HSE06 hybrid DFT gives copper tungsten selenide [I-42m] a computed band gap Eg of 1.96 eV.

a learned potential, which relaxed it where DFT didn't gives LiMgSbO4 [C2/m] a V (MLIP-relaxed) of 10.19 Å3/atom, a formation energy from geometry optimization with a machine learning interatomic potential alone of -2.253 eV per atom and an energy above hull (E_hull) from relaxation with only a machine learning interatomic potential of 47 meV/atom.

the RPA on formation and cohesion (on PBEsol's orbitals) predicts that RhPdAs [Pnma] has an atomisation energy per atom within the random phase approximation (RPA) of 4.41 eV per atom.

DFT (PBE) gives NaGd2F7 [P-1] a maximum on-site magnetic moment of 6.84 μB, a magnetization of 1.20 T and an energy of the lowest non-ferromagnetic order relative to the ferromagnetic state of 0.0 meV per magnetic atom.